Computed values

r²SCAN gives vacancy-assisted Ta migration in ruthenium aluminide (space group Pm3̄m) (substitutional on the Al site, paired with V_Al) a Bader charge of Ta (at the transition state) of 1.35 e, a magnetic moment of Ta (at the transition state) of 0.03 μB, a relaxation volume (at the transition state) of 4.7 Å³ and a shortest Ta-Ru distance (at the transition state) of 2.40 Å.
r2SCAN+rVV10 gives the reaction O-H* + HfCl4 → O-HfCl3* + HCl at a full inhibitor layer of butylphosphonic acid (bound by BuPO3H2 + OH* → PC4H10O3* + H2O; 4.5 per nm²) on hydroxylated (1̄11) surface of monoclinic ZrO₂, with 4.5 bridging OH groups per nm² (simulation cell cross-section 1.33 nm²) (remark: not checked against measurements; from a constrained structure, not a true saddle; the reference layer relaxed to a lower form) a transition-state energy (relative to the separated reactants) of 3.37 eV, an activation barrier (from the adsorbed state) of 4.69 eV and a shift of the transition-state energy by the inhibitor (inhibited less uninhibited surface, each at its best site) of 5.73 eV.
ωB97M-V//r2SCAN+rVV10 gives hydroxylated anatase TiO₂(001) (4.7 terminal OH per nm²) with adsorbed XeF₂ (molecular adsorbate, areal density 0.78 nm⁻²) (remark: not checked against measurements; the real surface's reconstruction is left out; at best metastable, as a reacted form is lower in r2SCAN+rVV10) an adsorption energy (negative if bound) of -0.60 eV.
HSE06 (relaxed in HSE06) predicts that Cl on O's site in amorphous In-Ga-Zn oxide (In:Ga:Zn = 2:3:1) (at an O site originally bonded to Ga at 1.84 Å, Ga at 1.87 Å, In at 2.07 Å, Fermi level at the conduction band minimum, against ½Cl2 and ½O2) (remark: a learned potential made the glass; not checked against measurements; one site in one model; the glass itself moved as HSE06 relaxed it) has a formation energy (charge +1) of 2.50 eV.
scalar-relativistic Hartree-Fock gives the isolated neutral Mn–Re diatomic system (lowest electronic state found, relative to the separated-atom limit) (remark: not checked against measurements) an interaction energy (0.3 Å apart) of 10314.8 eV, an interaction energy (0.35 Å apart) of 6853.3 eV, an interaction energy (0.4 Å apart) of 4645.6 eV, an interaction energy (0.45 Å apart) of 3236.1 eV, an interaction energy (0.5 Å apart) of 2319.1 eV and an interaction energy (0.6 Å apart) of 1258.7 eV.
PBEsol gives orthorhombic Pca2_1 HfO₂:La (6.25% of cation sites) with compensating vacancies on 1.56% and additional uncompensated vacancies on 1.56% of the O sites (zero external stress, one Hf₃₀La₂O₆₂ SQS supercell, one domain, index 1 for the long axis and 3 for the polar axis, pointing along P relative to fluorite) (remark: not checked against measurements; the gap is narrow, which makes responses unsure) a piezoelectric constant d33 of -2.8 pm/V, a piezoelectric constant d31 of -2.6 pm/V, a piezoelectric constant d32 of -2.3 pm/V, a piezoelectric constant d15 of -3.5 pm/V, a piezoelectric constant d24 of 7.1 pm/V and a piezoelectric constant d33,f of a clamped film (along c) of -4.38 pm/V.
r2SCAN+rVV10 gives the reaction Al-O + CH3OH → Al-OCH3 + H-O of one molecule with one Al-O bond in amorphous Al₂O₃ network (at one 1.91 Å bond picked as typical, with the attacked Al bonded to 5 O, and the leaving O to 4 Al at angles of 91°, 92° and 156° to the bond, before the molecule comes) (remark: a learned potential made the glass) a Bader charge of the attacked Al of 2.50 e and a Bader charge of the leaving O of -1.68 e.
r2SCAN-D4//ωB97X-D3(BJ) predicts that gaseous Mo(cod)⁻ (doublet, anion of: (1,5-cyclooctadiene)molybdenum) (remark: a ground state's spin is unsure) has an electronic energy of the quartet relative to the doublet of 0.00 eV.
HSE06-D3(BJ)//r2SCAN+rVV10 gives the reaction Si-H* + PCl3 → Si-Cl* + PHCl2 on Si(100)-(2×1), with one H on each dimer atom (1.18 nm² cell) (remark: r2SCAN+rVV10 missed its lab check on barriers) an activation barrier (from the adsorbed state) of 1.34 eV and a transition-state energy (relative to the separated reactants) of 0.87 eV.
DLPNO-CCSD(T)/CBS//B3LYP-D4 plus ωB97M-V/SMD solvation gives HO₂⁻-induced Si–O scission in Si(OH)₂F-OSiH₃ (a cluster mimicking SiO₂) in aqueous medium via a pathway that preserves the reagent's O–O bond (associative pathway, 3 additional explicit waters, etchant concentration 1 mol/L) (remark: this method missed its lab check) a Gibbs energy of the reactant complex relative to the separated reactants (25 °C) of -25.8 kJ/mol, a Gibbs energy of the first transition state relative to the separated reactants (Si-O forms, 25 °C) of 11.0 kJ/mol, a Gibbs energy of the intermediate relative to the separated reactants (adduct, 25 °C) of -19.6 kJ/mol, a Gibbs energy of the second transition state relative to the separated reactants (Si-O breaks, 25 °C) of 46.8 kJ/mol and a Gibbs energy of the product complex relative to the separated reactants (25 °C) of 3.5 kJ/mol.
B3LYP-D4/C-PCM with 12 explicit outer waters gives the [Au(H₂O)₄]³⁺ complex in water (singlet, square-planar structure) a mean bond length from Au to water of 2.001 Å, a mean number of hydrogen bonds donated to the outer waters of 8 and a mean number of hydrogen bonds accepted from the outer waters of 0.7.
r2SCAN+rVV10 predicts that HfO₂:Pb (9.38 cat%) in the monoclinic P21/c phase with compensating V_O on 4.69% of sites (relaxed lattice parameters and positions (zero stress), one Hf₂₉Pb₃O₆₁ SQS, no configurational averaging) has a mean Bader charge of Pb of 1.35 e, a mean Bader charge of Hf of 2.71 e and a mean Bader charge of O of -1.35 e.